DFT results

Crystal & Symmetry & Case & Theory & Remark & Result \\
\hline
TiBe4PbO7 & P6_3mc, hexagonal & neutral missing O atom (v_O), O-rich & r2SCAN & - & ΔEf 6.6 eV \\
OsRhSbTeS2 & P2_1, monoclinic & - & r2SCAN+rVV10 & - & modulus of rigidity 97 GPa; elastic modulus (E) 239 GPa \\
BaCsHO & F-43m, cubic & - & r2SCAN & - & formation energy from the elements -1.4 eV per atom \\
Mg8Hg7TcSe8S8 & R3m & - & HSE06 & - & computed VBM–CBM gap 0.9 eV \\
ZnCa2Ba6Se3O18 & P-3m1, trigonal & (01-11) surface & r2SCAN & may be polar & surface energy γ 1.1 J m-2 \\
Zr6Hf2N & P-3m1, trigonal & - & r2SCAN & - & net magnetization 0.0 μB per atom \\
Pb3Zr4Hf2C4 & P-6m2, hexagonal & - & r2SCAN & - & formation energy from the elements -0.8 eV per atom \\
KC2PO4N4H6 & Fdd2, orthorhombic & - & r2SCAN & - & formation energy from the elements -1.0 eV per atom \\
BiIn2P & I-42d, tetragonal & - & r2SCAN+rVV10 & - & net magnetization 0.0 μB per atom \\
Ga3BO6 & Pnma, orthorhombic & - & HSE06 & - & computed VBM–CBM gap 5.0 eV \\
Ga6AgSr & P4/mmm, tetragonal & (101) surface & r2SCAN & - & surface energy γ 0.9 J m-2 \\
Os8HfSc3 & P3m1, trigonal & (01-12) surface & r2SCAN & - & surface energy γ 2.6 J m-2 \\